Calculated properties

According to DFT (PBEsol), Ir2SiGeP2 [Pm, #6] (1 + 1 superlattice) has an E_f of -0.6 eV atom⁻¹.

According to HSE06 hybrid DFT, CsRbMgCdSb2 [Pm, #6] (2 + 2 superlattice) has a calculated band gap of 0.8 eV.

According to r2SCAN+rVV10, Ir2Co3Ni3 [Pmm2, #25] (1 + 1 superlattice) (remark: doubtful: it includes the strain energy of another functional's geometry) has an E_f of 0.0 eV atom⁻¹.

At the DFT (PBEsol) level, InAlSb2 [P63mc, #186] shows an E_f of 0.1 eV atom⁻¹.

At the TASK level, In3Ga3P4As2 [C222] (1 + 1 superlattice) shows a hole conductivity effective mass (directional harmonic mean) of 0.203 m_e.

According to PET-OMat-S (machine-learned potential), SrMgBi [I4/mmm] has a c44 of 14.29 GPa, a highest phonon frequency at q = 0 for the cell used in the calculation of 192.8 1/cm, a Poisson's ratio from the Hill-averaged bulk and shear moduli of 0.266, a longitudinal wave velocity of the polycrystalline aggregate of 3.193 km/s, a speed of sound (shear waves, polycrystal) of 1.803 km/s and a θD from elastic constants of 188.5 K.

According to MACE-MPA-0 (machine-learned potential), TaNbRu2Co2Al2 [P-4m2, #115] (1 + 1 superlattice) has a compression modulus of 234 GPa.

According to r2SCAN meta-GGA, TiCo2Cu [P4/mmm] (remark: doubtful) has a compression modulus of 187 GPa.

At the DFT (PBEsol) level, Rh2SnSiS2 [P-1, #2] (4 + 4 superlattice) shows an average volume per atom of 17 Å³ per atom.

At the r2SCAN meta-GGA level, Pd4Ag2ZnHg [Pmma, #51] (2 + 2 superlattice) shows an average nearest-neighbor distance around Hg (CN = 8) of 2.760 Å.

According to DFT-LDA, a nanosheet of LaFI2 has a conduction band minimum below the vacuum level of 3.9 eV.

At the HISS level, a sheet of CrSCl (two layers, parallel, Cl over Cl) shows a magnetization M of 1.0 μ_B/atom.

At the DFT (PBEsol) level, HfTiFe4Al2 [P4/mmm] (1 + 1 superlattice) shows an average volume per atom of 13 Å³ per atom.

According to r2SCAN meta-GGA, Zr2Fe7 [C2/m, #12] has a density of states N(E) averaged over approximately EF ± 0.4 eV of 0.610 states/eV per atom, a near-EF spin polarization of -22.87 % and a maximum spin magnetic moment on a single atom of 2.553 μ_B.

At the DFT-LDA level, CoRhIn4 [Pmmm, #47] (2 + 2 superlattice) (remark: doubtful: it includes the strain energy of another functional's geometry) shows an E_f of -0.2 eV atom⁻¹.

At the HSE06 hybrid DFT level, Hg2SnGeAs4 [I-4] shows a calculated band gap of 0.0 eV.